Simulation summary

Fe2BiNbO6 (#146) by r2SCAN+rVV10 → heat of formation -1.84 eV atom⁻¹
RuPt2CuAl2 (#115) by r2SCAN+SOC → heat of formation -0.29 eV atom⁻¹